First-principles data

Crystal, Space group, Case, Functional, a-axis length [Å], c-axis lattice parameter [Å], Average distance from the impurity site to the 6 nearest atoms [Å], Change in cell volume per atom [%]
ClSbSe, No. 166, "Ge_Sb defect, site fraction 1/8", r2SCAN+D3(BJ), 3.981, 36.45, 2.622, -1.302